Simulation summary

BiCuS2 (Pnma) (temperature: 300, mass of: S, mass: 127.6) was studied in Boltzmann equation in r2SCAN+rVV10, with S's mass set to 127.6, where its share of the lattice thermal conductivity that is tunnelling between modes at 300 K by the Boltzmann equation in r2SCAN, with one element's mass changed equals 5.17 %, its share of the heat-carrying phonons' scattering that is by four-phonon collisions at 300 K by the Boltzmann equation in r2SCAN, with one element's mass changed equals 11.1 %, its free path beyond which half of the heat is carried at 300 K by the Boltzmann equation in r2SCAN, with one element's mass changed equals 44.3 nm, its lattice thermal conductivity along a at 300 K by the Boltzmann equation in r2SCAN, with one element's mass changed equals 2.06 W/(m K), its lattice thermal conductivity along b at 300 K by the Boltzmann equation in r2SCAN, with one element's mass changed equals 2.68 W/(m K) and its lattice thermal conductivity along c at 300 K by the Boltzmann equation in r2SCAN, with one element's mass changed equals 1.26 W/(m K). α-beryllia (temperature: 300, grain: 20, mass of: O, mass: 21.1) was studied in Boltzmann equation in r2SCAN+rVV10, with O's mass set to 21.1, where its share of the lattice thermal conductivity that is tunnelling between modes at 300 K by the Boltzmann equation in r2SCAN, with one element's mass changed equals 0.00 %, its share of the heat-carrying phonons' scattering that is by four-phonon collisions at 300 K by the Boltzmann equation in r2SCAN, with one element's mass changed equals 3.0 %, its free path beyond which half of the heat is carried at 300 K by the Boltzmann equation in r2SCAN, with one element's mass changed equals 83.6 nm, its lattice thermal conductivity along a at 300 K by the Boltzmann equation in r2SCAN, with one element's mass changed equals 291.81 W/(m K), its lattice thermal conductivity along b at 300 K by the Boltzmann equation in r2SCAN, with one element's mass changed equals 291.81 W/(m K) and its lattice thermal conductivity along c at 300 K by the Boltzmann equation in r2SCAN, with one element's mass changed equals 288.04 W/(m K).